When RbNpNbO6 [Imma] is calculated with HSE, the theoretical minimum direct band gap is 3.23 eV.